Simulation summary

| Formula | Symmetry | Theory | E$_{form}$ [eV per atom] |
|---|---|---|---|
| tetragonal yttrium niobate | - | r2SCAN+rVV10 | -3.51 |
| Be (beryllium) | Im$\bar{3}$m, no. 229 | DFT (r2SCAN) | 0.10 |
| CaMgSb | I4/mmm, no. 139 | r2SCAN+rVV10 | -0.87 |
| Sn$_{6}$SiF$_{16}$ | C2/c, no. 15 | r2SCAN+rVV10 | -2.68 |
| BiAsTe$_{2}$Se | R3m, no. 160 | r2SCAN+rVV10 | -0.16 |
| Rb$_{2}$Ni$_{3}$Se$_{4}$ | Fmmm, no. 69 | r2SCAN+rVV10 | -0.75 |
| CaSiN$_{2}$ (calcium silicon nitride) | I$\bar{4}$2d, no. 122 | r2SCAN+rVV10 | -1.50 |
| YAlSi | P$\bar{6}$m2, no. 187 | DFT (r2SCAN) | -0.66 |
| Li$_{8}$GeO$_{6}$ | Cm, no. 8 | DFT (r2SCAN) | -2.04 |
| Na$_{7}$Lu$_{3}$Ti$_{2}$O$_{12}$ | C2/m, no. 12 | hybrid DFT (HSE06) | -2.65 |
| CaPa$_{2}$N$_{4}$ | Pnma, no. 62 | DFT (r2SCAN) | -1.81 |
| Tl2ZrTeO6 | Fm-3m | DFT (r2SCAN) | -1.74 |
| chalcopyrite CuAlSe2 | I-42d | hybrid DFT (HSE06) | -0.81 |
| LaAlN$_{2}$ | C2/c, no. 15 | DFT (r2SCAN) | -1.30 |
| Li$_{3}$MgNpO$_{6}$ | C2, no. 5 | DFT (r2SCAN) | -2.56 |
| LiSrHS | P4/nmm, no. 129 | DFT (r2SCAN) | -1.44 |
| Li$_{2}$SeCl$_{6}$ | C2, no. 5 | r2SCAN+rVV10 | -1.19 |
| Tl3Ag2Te6 | I4/mmm | DFT-PBEsol | -0.13 |
| Tl$_{3}$PS$_{4}$ (thallium tetrathiophosphate) | I$\bar{4}$3m, no. 217 | hybrid DFT (HSE06) | -0.43 |
| RaBaBi | Imm2, no. 44 | r2SCAN+rVV10 | -0.93 |
| BiGeSbO$_{6}$ | P312, no. 149 | DFT (r2SCAN) | -1.61 |
| monoclinic indium germanate | - | hybrid DFT (HSE06) | -1.69 |
| Pb$_{7}$GeS$_{8}$ | P2$_{1}$3, no. 198 | r2SCAN+rVV10 | -0.60 |
| Hg$_{3}$SbS$_{4}$Cl | R3, no. 146 | r2SCAN+rVV10 | -0.29 |